Calculated properties

La2Pt2Au in P4/mbm | PET-OMAD-S (machine-learned potential) | Hill-averaged shear modulus GH 24.30 GPa | Hill-averaged Young's modulus 66.78 GPa | C11 102.2 GPa | C12 76.96 GPa | C13 76.94 GPa | C33 136.3 GPa
In2AlP3 (indium aluminum phosphide) in C222, neutral Al self-interstitial (Al_{i}), vs. pure elements, 24 atoms/cell | SCAN+rVV10 (remark: doubtful: it includes the strain energy of another functional's geometry) | formation energy 3.76 eV
InAlGa4PAs5 in Cm | DFT (r2SCAN) | crystal density 4.919 g cm⁻³ | mean nearest-neighbour distance 2.438 angstrom | unit cell dimension a 17.59 angstrom | b-axis length 4.038 angstrom | lattice constant c 8.073 angstrom | interaxial angle β in the conventional cell 103.3 degrees
Ca3Hg2As2P2 in Cm | PET-OMAD-S (machine-learned potential) | V/N 22.2 Å^3/atom
intermetallic LaPtAuAl2 in P4/nmm | hybrid DFT (HSE06) | calculated E_gap 0.00 eV
CuPd6AuSn4 in P-3m1 | DFT (r2SCAN) | electronic density of states near the Fermi level (within about 0.4 eV) 0.341 states/eV per atom
LaCuZnGa2 in I-4m2, Co substituting for Cu, 1 in 5 | optB88-vdW | electronic density of states near the Fermi level (within about 0.4 eV) 0.540 states/eV per atom | spin polarisation of the electronic states near the Fermi level -8.09 % | net spin magnetisation per cell 1.073 Bohr magnetons | largest single-site spin moment (m_max) 0.971 Bohr magnetons
Ca4Al5NiO13 in P1, far pair | hybrid DFT (HSE06) | calculated width of the largest electronic gap close to EF 3.840 eV | calculated energy separation between the highest filled and lowest empty states 3.840 eV | net spin magnetisation per cell 6 Bohr magnetons | largest single-site spin moment (m_max) 2.088 Bohr magnetons